LaAl2Si2 (space group P-3m1), neutral Si vacancy, 45-atom cell, from the pure elements
functional: r²SCAN+SOC
remark: doubtful: it includes the strain energy of another functional's geometry
defect formation enthalpy ΔHf: 2.18 eV

YSc4InN6 (space group P-3m1), neutral scandium vacancy (site 2 of 2), 36 atoms per supercell, pure elements as reference
functional: MACE-MPA-0 (machine-learned potential)
defect formation enthalpy ΔHf: 7.35 eV

Ba5Au2Ga (space group I4/mcm), neutral gallium vacancy, 32 atoms per supercell, pure elements as reference
functional: HSE06
remark: doubtful: it includes the strain energy of another functional's geometry
defect formation enthalpy ΔHf: 1.04 eV

TiTa2Ru6Al3 (space group P-3m1), neutral ruthenium vacancy (next to 4 Al and 4 Ta), 36 atoms per supercell, pure elements as reference
functional: r²SCAN
defect formation enthalpy ΔHf: 3.05 eV

Nb2WCrC2 (space group P4mm), neutral tungsten vacancy, 24 atoms per supercell, pure elements as reference
functional: PET-OMat-S (machine-learned potential)
defect formation enthalpy ΔHf: 2.80 eV

ordered Ge0.75Si0.25C (space group P-6m2), neutral germanium vacancy (site 2 of 2), 32 atoms per supercell, pure elements as reference
functional: rVV10
remark: doubtful
defect formation enthalpy ΔHf: 4.98 eV

Ba2MgGa4Al3 (space group P-4m2), neutral Ba vacancy, 30-atom cell, from the pure elements
functional: PBEsol
defect formation enthalpy ΔHf: 3.43 eV

MgCuSnS4 (space group Imma), neutral S vacancy (next to 1 Cu, 2 Mg and 1 Sn), 28-atom cell, from the pure elements
functional: PBEsol
defect formation enthalpy ΔHf: 0.29 eV

IrCo3Si2 (space group Pmc21), neutral Ir-on-Co antisite (next to 4 Si), 24-atom cell, from the pure elements
functional: r²SCAN+rVV10
remark: doubtful: it includes the strain energy of another functional's geometry
defect formation enthalpy ΔHf: -0.02 eV

Mo2SSe2Te (space group P-6m2), neutral molybdenum vacancy (next to 3 Se and 3 Te), 36 atoms per supercell, pure elements as reference
functional: rVV10
defect formation enthalpy ΔHf: 3.31 eV

ordered Zr0.5Ti0.5N (space group P4mm), neutral zirconium antisite on the titanium site (site 3 of 3), 48 atoms per supercell, pure elements as reference
functional: PBEsol
defect formation enthalpy ΔHf: -0.18 eV

Mg2Pd4In3 (space group P-3m1), neutral indium vacancy (14-fold site), 36 atoms per supercell, pure elements as reference
functional: r²SCAN
defect formation enthalpy ΔHf: 0.67 eV

Hf2TiGeO8 (space group Pmmm), neutral oxygen vacancy (next to 1 Hf and 2 Ti), 36 atoms per supercell, pure elements as reference
functional: PBEsol
defect formation enthalpy ΔHf: 5.13 eV

K2RuO2F4 (space group C2/m), neutral K vacancy, 36-atom cell, from the pure elements
functional: PBEsol
defect formation enthalpy ΔHf: 4.66 eV

CaIr2Sn2 (space group P4/nmm), neutral iridium antisite on the tin site (4-fold site), 30 atoms per supercell, pure elements as reference
functional: HSE06
remark: doubtful: it includes the strain energy of another functional's geometry
defect formation enthalpy ΔHf: 1.54 eV

Ta3Pt (space group Pm-3n), neutral tantalum vacancy, 32-atom simulation cell, Ta-rich chemical potentials
functional: PBEsol
defect formation enthalpy ΔHf: 2.39 eV